DFT results

Calculations on an In atom (neighbours O at 2.04, 2.07, 2.09, 2.11 and 2.34 Å; nearest metal Zn at 3.04 Å; 3.65 Å from the defect) at an O vacancy holding one H (charge 0; as H on metal; the missing O was bonded to 1 In and 2 Ga; nearest metals Ga at 1.8 Å, Ga at 2.2 Å, In at 2.4 Å, In at 3.2 Å and In at 3.7 Å) in InGaZnO4 quenched into the amorphous state at 3 K ps⁻¹ with r2SCAN (remark: not checked against measurements; a learned potential made the glass; it may ionize in a larger cell; this method's Ga and In couplings were 30 to 70% too small in two measured radicals; the isotropic part lacks core polarization; this form is never the stable one in HSE06) yield a Fermi contact term for ¹¹⁵In of 190 MHz, a ¹¹⁵In hyperfine interaction along the principal axis of weakest coupling of 187 MHz, a principal hyperfine parameter Aii of ¹¹⁵In (second largest in magnitude) of 188 MHz and a largest-magnitude principal value of the ¹¹⁵In hyperfine tensor of 194 MHz.